Computed values

PET-OMAD-S (machine-learned potential) gives Ga3Al2P2Sb3 (R3m) (+0.5% biaxial strain in the (0001) plane) (remark: without LO-TO splitting) a top zone-centre optical mode of 362 cm-1.

r2SCAN gives BAl4As4Sb (Imm2) (remark: without LO-TO splitting) a top zone-centre optical mode of 562 cm-1.

PBEsol gives ordered Si0.5Ge0.375Sn0.125 (P3m1) (remark: without LO-TO splitting) a top zone-centre optical mode of 451 cm-1.

r2SCAN gives ZrSi2CGe2 (Imm2) (+1.5% isotropic strain within the (100) plane) (remark: without LO-TO splitting) a top zone-centre optical mode of 803 cm-1.